rhombohedral MgSiPAs (space group No. 160), +3% biaxial strain in the (0001) plane / LAK / volume per atom: 23.9 Å3/atom
elpasolite CLLC / PBE / ρ: 3.255 g/cc / average nearest-neighbor distance ⟨dNN⟩: 2.893 angstrom / lattice parameter a: 10.84 angstrom / mean distance d_avg of the 2 nearest atoms from the Cl site: 2.710 angstrom [observed: a = 10.724 Å (elpasolite (cubic K2NaAlF6 type), powder X-ray diffraction); Cs2LiLaCl6 (elpasolite, Fm-3m): density 3.3 g/cm³ (single crystal, Ce-doped)]
monoclinic Na3LiNb4O12 (space group No. 5), -1.5% biaxial strain in the (001) plane / PBEsol (remark: doubtful) / effective mass of electrons: 3.20 m₀
tetragonal Mo6PtAl (space group No. 115), +3% uniaxial strain along [100] / EAM (force field) / volume per atom: 16.5 Å3/atom
cubic Sr3CdF8 (space group No. 221) / PBE (remark: without LO-TO splitting) / highest Γ-point phonon frequency: 350 cm^-1
TaW6Mo (space group P2/m) / PBE+SOC / average DOS within approximately ±0.2 eV of the Fermi level: 0.433 states/eV per atom
monoclinic GeSi2O6 (space group No. 5), +1.5% biaxial strain in the (001) plane, other dimensions held / PBE0@PBE / computed smallest valence-to-conduction band gap at the same k-point: 7.408 eV
Na2LiFeF6 (space group P-3m1) / PBE (remark: without LO-TO splitting) / highest Γ-point phonon frequency: 619 cm^-1
trigonal In8Se5S3 (space group No. 156) / MACE-MPA-0+D3(BJ) (machine-learned potential) / GH: 16.94 GPa / Hill Young's modulus EH: 42.62 GPa / elastic stiffness coefficient c11: 72.85 GPa / elastic stiffness coefficient c12: 27.82 GPa / elastic stiffness coefficient c13: 9.99 GPa / elastic stiffness coefficient c33: 40.75 GPa
Hf3Zr3N4 (space group Cm), +2% uniaxial strain along [001] / PET-OMat-S (machine-learned potential) / volume per atom: 14.4 Å3/atom
monoclinic ScInGaBN4 (space group No. 10) / PBE (remark: doubtful: it includes the strain energy of another functional's geometry) / ΔHf: -0.45 eV/atom
Cr3MnSi4 (space group R3), +1.6% biaxial strain in the (0001) plane, other dimensions held / LAK (remark: doubtful) / maximum site-projected spin moment: 2.173 μ_B